DFT results

compound & system & functional & remark & E_TS − E_IS, with the adsorbed reactant as initial state [eV] \\
\hline
scission of surface-bound CHCHCCHCHCHC into surface-bound CCHCHCHC and C2H2 on Rh(100) & - & optB88-vdW//rev-vdW-DF2 & the same calculation in rev-vdW-DF2 missed its lab check & 1.17 \\
reaction Ir(C2H4)2(Cp)* → Ir(C2H4)2* + (Cp)* on Ir(211) precovered with 7.7 NH per nm² & 1.82 nm² surface supercell & rev-vdW-DF2 & this method missed its lab check on clean surfaces' barriers; an adsorbate's ring lies on the surface, and has nearly left its metal & 0.20 \\